DFT results

monoclinic HfO2, Se-on-O substitution, O site in a shell of 3 Hf, mean radius 2.08 Å, charge states +2 and +1 with net moments of 0 μB and 1 μB respectively by HISS (remark: it has rearranged away from the named sites; one charge is never the lowest (negative U); from an extrapolated curve; such barriers missed their lab check, and real ones can be far lower) => ΔEb for electron capture, q = +2 (classical, from potential energy curves along the configuration coordinate) 0.28 eV
β-Si3N4, P-on-N substitution, N sublattice position coordinated by 3 Si atoms, mean separation 1.73 Å, total spin magnetization 1 μB (charge state +1), 0 μB (charge state 0), metastable state of the 0 defect by HISS (remark: one charge is never the lowest (negative U); such barriers missed their lab check, and real ones can be far lower) => Eb,p (classical, CC diagram, q = 0 before capture) 1.10 eV, ΔEb for h⁺ capture (Marcus), initial charge state 0 0.86 eV